First-principles data

At the PBEsol level, MgPd3Ni2 [P-3m1] shows a density of states within about 0.2 eV of the Fermi energy of 1.272 states/eV per atom, a spin polarization near EF of -60.10 %, an elastic stiffness coefficient c11 of 274.0 GPa, an elastic stiffness coefficient c12 of 134.8 GPa, an elastic stiffness coefficient c13 of 89.28 GPa and an elastic stiffness coefficient c33 of 291.6 GPa.

At the PBEsol+SOC level, MnAu5 [P-62m] shows a magnetic moment of 0.72 Bohr magnetons per atom.

At the PBEsol level, NbCuIn2 [P4/mmm] shows a directionally averaged resistivity–mean free path product of 19.79 10⁻¹⁶ Ω m², a bulk resistivity × MFP, basal plane of 20.02 10⁻¹⁶ Ω m², a bulk resistivity × MFP, c direction of 19.36 10⁻¹⁶ Ω m², a ν_VRH of 0.277, a longitudinal sound speed in the polycrystalline material of 4.874 km/s and a transverse sound velocity vt of the polycrystalline aggregate of 2.709 km/s.

According to r2SCAN, LaGaZn [C2/m] has a λep of 0.298 and an electron MFP at 300 K of 7.344 nm.

According to HSE06, Ca2HfZrSb4 [P2/m] has a density of states within about 0.2 eV of the Fermi energy of 0.142 states/eV per atom, an isotropic shear modulus μ (Hill approximation) of 33.92 GPa, a VRH Young's modulus of 85.30 GPa, a ν_VRH of 0.257, a longitudinal sound speed in the polycrystalline material of 4.092 km/s and a transverse sound velocity vt of the polycrystalline aggregate of 2.339 km/s.

At the r2SCAN level, Fe3Mo3Ge2 [R32] shows an E_form of 0.13 eV/atom.

At the LDA level, AgAl5 [P-3m1] shows a density of states within about 0.2 eV of the Fermi energy of 0.398 states/eV per atom.

According to MS-B86bl, Mo2Pd5Ir [Amm2] has a density of states within about 0.2 eV of the Fermi energy of 0.718 states/eV per atom.

At the PBEsol level, Cd3SbCl3 [Pm] shows a K0 of 12 GPa.

According to HISS+SOC, Sr3Ca3As4P2 [P-62m] has a harmonic average of the effective mass of holes over crystal directions of 0.504 m0 and an enthalpy of mixing ΔH_mix from the P-62m end members Ca3As2P and Sr3As2P of 9.714 meV atom⁻¹.

At the HSE06+D3(BJ) level, AgNCO [P2_1/m] shows an E_form of -0.21 eV/atom. In experiments on it, the formation enthalpy is -22.8 kcal/mol (cyanate, 298 K).

At the PBEsol level, Cd6TeSe5 [Cm] shows an isotropic shear modulus μ (Hill approximation) of 14.81 GPa, a VRH Young's modulus of 40.40 GPa, an ω_max(Γ) of the simulation cell of 190.4 1/cm, an enthalpy of mixing ΔH_mix from the R3m end members CdSe and CdTe of 8.579 meV atom⁻¹, a ν_VRH of 0.364 and a longitudinal sound speed in the polycrystalline material of 3.488 km/s.